Formula  Space group  Functional  Result
NiSnP  P21/c  r²SCAN  crystal density 6.88 g/cm^3; E_compound − E_competing phases 33 meV per atom; cohesive energy of the solid 4.06 eV per atom; DOS at EF 0.15 per eV per atom
Ti4SnO10  P-1  r2SCAN+rVV10  crystal density 4.87 g/cm^3; E_compound − E_competing phases 26 meV per atom; cohesive energy of the solid 6.51 eV per atom